Simulation summary

[optB88-vdW+U] Ca₂Zn₂SO₃ (space group Pmm2, #25) (remark: doubtful: it includes the strain energy of another functional's geometry): energy of mixing from CaZnO2 and CaZnS2 in the Pmmn structure = 171.3 meV/atom